monoclinic Mg$_3$SeTe$_2$ in Cc, silver replacing magnesium (site 1 of 3), site fraction 1/18
functional: DFT-LDA
remark: doubtful: the moment doesn't fit the electron count, so bands are partly filled on this k-mesh
net spin moment of the cell: 0.895 μB
largest spin moment on one atom: 0.246 μB

cubic Ba$_2$CrNbO$_6$ in Fm-3m, neutral oxygen monovacancy, periodic cell with 40 atoms
functional: GGA-PBEsol
remark: not the ground state
net spin moment of the cell: 12 μB
largest spin moment on one atom: 2.594 μB

cubic CaF$_{6}$Si in Fm-3m, neutral Si vacancy defect, cell size N$_{atoms}$ = 32
functional: DFT-LDA
net spin moment of the cell: 4 μB
largest spin moment on one atom: 0.589 μB

cubic Mg$_2$C in Fm-3m, niobium replacing magnesium, site fraction 1/32
functional: r2SCAN meta-GGA
remark: doubtful: the moment doesn't fit the electron count, so bands are partly filled on this k-mesh
net spin moment of the cell: 2.778 μB
largest spin moment on one atom: 0.966 μB

orthorhombic CdZn$_3$STe$_3$ in Pmm2, bismuth replacing tellurium (next to 2 Cd and 2 Zn), site fraction 1/12
functional: DFT-LDA
remark: doubtful: the moment doesn't fit the electron count, so bands are partly filled on this k-mesh
net spin moment of the cell: 0.555 μB
largest spin moment on one atom: 0.266 μB

chalcopyrite ZnGeAs$_2$ in I-42d, nickel replacing zinc, Ni doping level: 10%
functional: r2SCAN meta-GGA
remark: doubtful: the moment doesn't fit the electron count, so bands are partly filled on this k-mesh
net spin moment of the cell: 1.185 μB
largest spin moment on one atom: 0.710 μB

Cs2ThBr5I in No. 107, Ba replacing Cs, 1 in every 8 substituted
functional: r2SCAN meta-GGA
net spin moment of the cell: 1 μB
largest spin moment on one atom: 0.233 μB

orthorhombic Al$_7$P$_3$As$_3$Sb in Imm2, neutral phosphorus monovacancy (site 2 of 3), periodic cell with 28 atoms
functional: TPSS
remark: doubtful
net spin moment of the cell: 0.092 μB
largest spin moment on one atom: 0.007 μB

Ag2FeSiS4 in Pc, Bi substituting for Si, 1 in 4
functional: r2SCAN+rVV10
net spin moment of the cell: 17 μB
largest spin moment on one atom: 3.500 μB

rhombohedral CsTlBr$_2$ in R-3m, sulfur replacing bromine, site fraction 1/14
functional: r2SCAN meta-GGA
net spin moment of the cell: 1 μB
largest spin moment on one atom: 0.512 μB

orthorhombic Rb$_2$Pt$_3$S$_4$ in Fmmm, bismuth replacing sulfur, site fraction 1/16
functional: r2SCAN+rVV10
net spin moment of the cell: 1 μB
largest spin moment on one atom: 0.147 μB

monoclinic SiSSe in C2/m, bismuth replacing silicon, site fraction 1/12
functional: r2SCAN+D3(BJ)
net spin moment of the cell: 1 μB
largest spin moment on one atom: 0.227 μB

Li2HgBr4 in P-42m, Ga substituting for Hg, 1 in 4
functional: HSE06 hybrid DFT
remark: doubtful
net spin moment of the cell: 0.500 μB
largest spin moment on one atom: 0.094 μB

trigonal RbMgIrCl$_6$ in P312, neutral interstitial hydrogen, periodic cell with 27 atoms
functional: optPBE-vdW
net spin moment of the cell: 1 μB
largest spin moment on one atom: 0.541 μB

FeSi-type RuSi in P213, Se substituting for Ru, 1 in 16
functional: MS1
net spin moment of the cell: 2 μB
largest spin moment on one atom: 0.209 μB

In4NP3 in Amm2, neutral In vacancy (next to 4 P), 32-atom cell
functional: r2SCAN meta-GGA
remark: doubtful: the moment doesn't fit the electron count, so bands are partly filled on this k-mesh
net spin moment of the cell: 0.778 μB
largest spin moment on one atom: 0.096 μB

gamma-CuMoO$_4$, indium replacing copper (site 2 of 3), site fraction 1/6
functional: GGA-PBEsol
remark: doubtful: two programs disagree under PBEsol
net spin moment of the cell: 2 μB

KH3Cu2P2O8F2 in C2/m, neutral O vacancy (site 3 of 3), 36-atom cell
functional: MS-B86bl
net spin moment of the cell: 4 μB
largest spin moment on one atom: 0.738 μB

triclinic HfSSe in P1, arsenic replacing selenium (site 1 of 5), site fraction 1/10
functional: TM
remark: doubtful
net spin moment of the cell: 0.219 μB
largest spin moment on one atom: 0.044 μB

BaHfN2 in P4/nmm, Ge substituting for N (6-fold site), 1 in 16
functional: r2SCAN+D3(BJ)
net spin moment of the cell: 1 μB
largest spin moment on one atom: 0.315 μB

monoclinic BaAgCrTe$_3$ in P2$_1$/m, sodium replacing barium, site fraction 1/4
functional: r2SCAN+rVV10
remark: doubtful: the moment doesn't fit the electron count, so bands are partly filled on this k-mesh
net spin moment of the cell: 11.61 μB
largest spin moment on one atom: 3.369 μB

Cd3AsCl2Br in Pm, neutral Cl interstitial, 28-atom cell
functional: MS0
net spin moment of the cell: 1 μB
largest spin moment on one atom: 0.183 μB

Cu2CdSiS4 in Pmn21, Sb substituting for Cd, 1 in 4
functional: GGA-PBEsol
net spin moment of the cell: 1 μB
largest spin moment on one atom: 0.252 μB

orthorhombic Pb$_7$SSe$_4$Te$_2$ in Fmm2, indium replacing lead (site 3 of 7), site fraction 1/14
functional: AM05
remark: doubtful
net spin moment of the cell: 0.013 μB
largest spin moment on one atom: 0.003 μB

Lu2Ge2O7 in C2/m, N substituting for O (site 3 of 3), 1 in 21
functional: r2SCAN+D3(BJ)-ATM
net spin moment of the cell: 1 μB
largest spin moment on one atom: 0.655 μB

monoclinic In$_3$Al$_5$N$_8$ in Cm, magnesium replacing aluminum (site 4 of 5), site fraction 1/10
functional: rSCAN
remark: doubtful
net spin moment of the cell: 0.331 μB
largest spin moment on one atom: 0.086 μB

Ba2La2NiTe2O12 in R-3, neutral La-on-Te antisite, 38-atom cell
functional: GGA-PBEsol
net spin moment of the cell: 1 μB
largest spin moment on one atom: 1.543 μB

rhombohedral Ga$_2$Al$_2$NP$_3$ in R3m, neutral aluminum on the phosphorus site (next to 3 Al and 1 Ga), periodic cell with 32 atoms
functional: r2SCAN+D3(BJ)
remark: doubtful: the moment doesn't fit the electron count, so bands are partly filled on this k-mesh
net spin moment of the cell: 0.654 μB
largest spin moment on one atom: 0.100 μB

Ca2Nb2O7 in Fd-3m, Fe substituting for Nb, 1 in 8
functional: r2SCAN+rVV10
net spin moment of the cell: 3 μB
largest spin moment on one atom: 2.401 μB

cubic inverse perovskite Ca$_3$GeO, niobium replacing calcium, site fraction 1/21
functional: r2SCAN+rVV10
net spin moment of the cell: 3 μB
largest spin moment on one atom: 1.633 μB

trigonal CaMn$_2$As$_2$ in P-3m1, phosphorus replacing arsenic, site fraction 1/12
functional: r2SCAN meta-GGA
net spin moment of the cell: 0.000 μB
largest spin moment on one atom: 4.176 μB

Rb2NaHoF6 in I4/m, Y substituting for Ho, 1 in 4
functional: PBEsol+SOC
remark: doubtful
net spin moment of the cell: 11.65 μB
largest spin moment on one atom: 3.748 μB
largest orbital moment on one atom, in size: 3.047 μB